Within HSE06+D3(BJ), F_O at a singly Hf-coordinated O dangling-bond site near the amorphous HfO2/1L-MoS2 interface (2.0 Å deep in a-HfO2, measured from interface 1) (remark: one site in one model) is found to have a net magnetic moment (spin only) in charge state 0 of 0.00 μB, a shortest bond length of the F atom, to Hf, charge state 0 of 1.912 Å and a partial charge of the fluorine atom from intrinsic atomic orbitals, charge state 0 of -0.50 e.
Within HSE, nitrogen vacancy near the interface of (0001)-oriented GaN with Al2SiO5 (1.5-Å depth in GaN relative to interface 1, (0001) (Ga-polar) GaN face adjoining Al2SiO5, bonded to 4 Ga atoms) (remark: one site in one model; the defect moves or rebonds away from this site) is found to have a net magnetic moment (spin only) in charge state +1 of 0.00 μB and a shortest distance between Ga atoms on opposite sides of the vacancy, charge state +1 of 3.17 Å.
O vacancy close to the Ge(110)/GeO2 interface (a-GeO2 side, 5.2 Å from interface 1, site with 2 Ge nearest neighbors) was studied in HSE (remark: one site in one model), where its net magnetic moment (spin only) in charge state +2 equals 0.00 μB and its shortest distance between Ge atoms on opposite sides of the vacancy, charge state +2 equals 5.90 Å.
a near-interfacial O_i defect in the SiO2-on-Si(001) structure (model #2) (d = 5.7 Å into a-SiO2 (interface 2), coordination 1 O + 1 Si for charge 0 and 2 Si for charge -2) was studied in HSE (remark: one site in one model), where its net magnetic moment (spin only) in charge state -1 equals 1 μB, its shortest bond length of the O atom, to Si, charge state -1 equals 1.708 Å, its partial charge of the oxygen atom from intrinsic atomic orbitals, charge state -1 equals -0.58 e and its highest Hirshfeld atomic spin density, on O, q = -1 equals 0.85 μB.
one HCl molecule on free-standing trigonal-prismatic (1H) monolayer MoS2 with a vacancy cluster of one Mo and all six surrounding S (physically adsorbed) was studied in HSE06-D3(BJ) on r2SCAN+rVV10 geometries (remark: the molecule can also react with the sheet), where its total spin moment Ms equals 6 μB, its largest antiparallel local magnetic moment (magnitude, within the PAW sphere) equals 0.26 μB, its maximum local moment magnitude, PAW-sphere integrated equals 1.14 μB and its theoretical Γ–Γ electronic gap with 74 membrane atoms per supercell equals 0.67 eV.
Within HSE, interstitial O near the interface of HfO2 on Si(001) (0.6 Å into the Si from interface 2, the lower (001) face of Si against HfO2, bonded to 2 Si at charge +2, bonded to 2 Si at charge 0) (remark: one site in one model) is found to have a net magnetic moment (spin only) in charge state +2 of 0.00 μB, a shortest bond length of the O atom, to Si, charge state +2 of 1.581 Å and a partial charge of the oxygen atom from intrinsic atomic orbitals, charge state +2 of -0.90 e.
Within HSE, an O vacancy with added 2 Cl near the interface of amorphous SiO2 on amorphous InGaZnO4 (1.3 Å into the amorphous InGaZnO4 from interface 1) (remark: one site in one model; its depth differs with its charge) is found to have a net magnetic moment (spin only) in charge state +1 of 1 μB and a highest Hirshfeld atomic spin density, on O, q = +1 of 0.53 μB.
an O vacancy near the interface of Al2O3 on As-terminated In0.5Ga0.5As(001) (3.0 Å into the amorphous Al2O3 from interface 2, the lower As-terminated (001) face of In0.5Ga0.5As against Al2O3, at a site bonded to 3 Al) was studied in HSE (remark: one site in one model), where its net magnetic moment (spin only) in charge state 0 equals 0.00 μB and its shortest distance between Al atoms on opposite sides of the vacancy, charge state 0 equals 2.73 Å.